Calculated properties

[RPBE] Co₂AgCu₃ (Pm): electronic density of states near the Fermi level (within about 0.2 eV) = 0.832 states/eV per atom, degree of spin polarisation around E_F = -60.76 %, largest local spin magnetic moment μ_spin = 1.734 μB
[LDA] NbWTiVO₈ (Cm): electronic density of states near the Fermi level (within about 0.4 eV) = 0.443 states/eV per atom, degree of spin polarisation around E_F = 26.52 %, largest local spin magnetic moment μ_spin = 0.995 μB
[PBE] CePtSi₂ (Cmcm), +1% (100) biaxial strain, out-of-plane dimension fixed: average nearest-neighbor distance ⟨d_NN⟩ = 2.621 Å, shortest Si–X distance (X in the first shell) = 2.435 Å, maximum distance from Si to its first-shell neighbors = 2.458 Å
[PBEsol] calcite-type nitrate of soda, at 8 GPa (remark: doubtful): electron band mass = 2.74 m_e
[PBEsol] HfTiN2 (P4/mmm), +1.6% uniaxial strain along [110]: ⟨ε_⊥⟩ = -0.222 %
[PBEsol] Hf₃CN₂ (Immm), fixed Ti₃CN₂ cell: electronic density of states near the Fermi level (within about 0.2 eV) = 0.215 states/eV per atom
[LDA] YInGa2O6 (R3): hole effective mass (harmonic mean over directions) = 1.791 m_e
[LDA] Mg₄TeSe₃ (R3m), biaxial ε_∥ = -2%, (0001) plane: calculated direct band gap = 1.209 eV